Ge₂SSe, ultrathin sheet, +1% equibiaxial in-plane strain by WC => electron affinity 3.4 eV
WS₂, ultrathin sheet, uniaxial ε = +4.5% along the shortest lattice translation by rSCAN => electron affinity 4.4 eV
AsSbSeTe₂, ultrathin sheet by r²SCAN => electron affinity 4.2 eV
InGaS₂, ultrathin sheet by PBE (remark: doubtful) => electron affinity 4.7 eV
WSSe, sheet, -1.2% biaxial strain in its plane by PBE (remark: doubtful) => electron affinity 3.8 eV
VOBr, ultrathin sheet by r²SCAN => electron affinity 5.3 eV
GeS, ultrathin sheet, fixed GeSe cell by PBE+SOC => electron affinity 3.5 eV
WMoS₄, ultrathin sheet, fixed WMoSe₄ cell by PBE => electron affinity 4.7 eV
MgCdCl₄, ultrathin sheet by PW91 => electron affinity 3.9 eV
SnO, ultrathin sheet by r²SCAN => electron affinity 2.4 eV
Hf3Se5Te, sheet, +1.6% uniaxial strain along a shortest lattice vector by LDA => electron affinity 5.2 eV
GeSSe, ultrathin sheet, fixed PtSSe cell by PBE (remark: doubtful) => electron affinity 6.3 eV
PbBi2Te4, sheet by r²SCAN => electron affinity 4.2 eV
ZrSnS₄, ultrathin sheet by HSE06 => electron affinity 6.0 eV
InSe, ultrathin sheet by TPSS => electron affinity 4.4 eV
PbS, ultrathin sheet, fixed PbSe cell by optB88-vdW => electron affinity 3.2 eV
Sb2Te3, sheet, +6% biaxial strain in its plane by HSE03 => electron affinity 5.1 eV
CoSBr, ultrathin sheet by r²SCAN => electron affinity 5.6 eV
CdCl2, sheet, +2% uniaxial strain in its plane, at right angles to a shortest lattice vector by LDA => electron affinity 4.3 eV
Bi₂Te₃, ultrathin sheet by rev-vdW-DF2 => electron affinity 4.6 eV
Sb2SeTe2, sheet, +0.8% biaxial strain in its plane by HSE06@PBE (remark: doubtful) => electron affinity 4.0 eV
TlBr, ultrathin sheet, +1.6% equibiaxial in-plane strain by PW91 => electron affinity 2.6 eV
Sb₂OS₂, ultrathin sheet, uniaxially strained in-plane by +1.2%, normal to a shortest lattice vector by PBEsol => electron affinity 3.5 eV
Ti₂Se₃S₃, ultrathin sheet, fixed Hf₂Se₃S₃ cell by PBE+SOC (remark: doubtful) => electron affinity 5.0 eV
ZrTi₂SnS₈, ultrathin sheet, +2% equibiaxial in-plane strain by MS2 => electron affinity 5.8 eV
WMoTe₄, ultrathin sheet, -0.8% equibiaxial in-plane strain by HSE06@PBE => electron affinity 3.3 eV
HfTiS2Se2, sheet, +1.5% biaxial strain in its plane by PBE => electron affinity 5.4 eV
SnSSe, ultrathin sheet by r²SCAN => electron affinity 5.2 eV
LaCl₃, ultrathin sheet by PW91 => electron affinity 3.7 eV
AuCl, sheet, -1% biaxial strain in its plane by HSE06 => electron affinity 3.1 eV
W2SSe3, sheet by PBE (remark: doubtful) => electron affinity 3.5 eV
CdSe, sheet by LDA => electron affinity 4.9 eV